DFT results

r2SCAN run on Sn2GeSiTe8 (Pmmm, no. 47) finished: formation energy per atom = 0.19 eV/atom
PBEsol run on Rb2NbPAs (Immm, no. 71) finished: formation energy per atom = -0.03 eV/atom
PBEsol run on TiMoCo2 (Cmmm, no. 65) finished: formation energy per atom = -0.12 eV/atom
PET-MAD-S 1.6 (machine-learned potential) run on Hf5ZrN6 (P2/m, no. 10) finished: formation energy per atom = -1.92 eV/atom
PET-OMat-S+D3(BJ) (machine-learned potential) run on Tl2Te5 (I4/m, no. 87) finished: formation energy per atom = -0.02 eV/atom
r2SCAN run on Co2ZnO3 (C2/m, no. 12), ferromagnetic (remark: doubtful: it includes the strain energy of another functional's geometry) finished: formation energy per atom = -1.14 eV/atom
PBE run on InAlN2 (P3m1, no. 156) (remark: doubtful: it includes the strain energy of another functional's geometry) finished: formation energy per atom = -0.50 eV/atom
r2SCAN run on PtPd2NiSi4 (Pm, no. 6) (remark: doubtful: it includes the strain energy of another functional's geometry) finished: formation energy per atom = -0.53 eV/atom
r2SCAN run on MgCdGe2O6 (R3, no. 146) (remark: doubtful: it includes the strain energy of another functional's geometry) finished: formation energy per atom = -2.00 eV/atom
r2SCAN run on TiSiC2 (P3m1, no. 156) finished: formation energy per atom = -0.27 eV/atom
PBEsol run on Pb2HfZrO6 (I4mm, no. 107) finished: formation energy per atom = -2.61 eV/atom
rSCAN run on AuSb3 (P4/mmm, no. 123) (remark: doubtful: it includes the strain energy of another functional's geometry) finished: formation energy per atom = 0.10 eV/atom